DFT results

rhombohedral Nb₂Cr₃Mo [#166], -0.5% biaxial strain in the (0001) plane | r²SCAN+SOC | cell volume per atom: 14.6 A^3/atom
Hf2ZrSSe5 [Cm] | HSE06+D3 | shortest Hf nearest-neighbour distance: 2.528 Å | first-shell Hf bond distance (max.): 2.667 Å
Y2ScPt6Pd3 [C2/m] | LDA (VWN) | density of states N(E) averaged over approximately EF ± 0.4 eV: 0.698 states/eV per atom
tetragonal Lu₃Zn₂Ga [#123], on the lattice of Y3Zn2Ga | HSEsol | calculated bandgap energy: 0.00 eV